Simulation summary

Compound, Space group, Case, Theory, Remark, Result
WSe3, P4/ncc, -, PBE+D3(BJ), -, calculated electronic band gap 0.32 eV
trigonal Ti2Nb3CrN6, No. 156, +2% uniaxial deformation along [11-20], PBEsol, -, volume per atom 9.8 A^3/atom
trigonal TaWS2Se2, No. 156, -, LDA, "doubtful: the average over energy may be far from the value at the Fermi level itself, and can even change the other way", D(E) averaged from about 0.2 eV below to about 0.2 eV above EF 0.439 states/eV per atom
rhombohedral InGaNAs, No. 160, "(0001) in-plane biaxial strain of -3%, no out-of-plane cell relaxation", MACE-MPA-0 (machine-learned potential), -, energy difference ΔE with respect to the unstrained lattice 21.29 meV per atom; mean in-plane stress σ∥ (positive = tensile) -6.123 GPa
monoclinic ordered GeS0.5Te0.5, No. 8, -2.4% uniaxial deformation along [100], PBEsol, -, calculated electronic band gap 0.29 eV
hexagonal ordered W0.25Mo0.75N, No. 187, -, PET-MAD-S 1.6 (machine-learned potential), -, bulk elastic modulus 275 GPa
monoclinic Li3Mn2NiO6, No. 12, -, PBE+U, -, lattice constant a 12.63 Å; lattice constant b 2.989 Å; c 5.965 Å; β (conventional cell) 103.8 deg
rhombohedral YInN2, No. 166, -, r2SCAN, -, electron band mass 0.19 mₑ
Tm2CoB2, Pnma, -, PBE, -, lattice constant a 6.227 Å; lattice constant b 5.073 Å; c 10.21 Å
monoclinic Ga2Al4As3Sb3, No. 8, -, HSE06@PBE, -, calculated Eg^dir 0.998 eV
rhombohedral ordered AlTe0.5Se0.5, No. 160, -, PET-OMAD-S+D3(BJ) (machine-learned potential), -, bulk elastic modulus 36 GPa
delta′-dititanium nitride, -, biaxially strained by -1.6% in the (001) plane, GFN1-xTB (tight binding), -, energy difference ΔE with respect to the unstrained lattice 4.172 meV per atom; mean in-plane stress σ∥ (positive = tensile) -3.880 GPa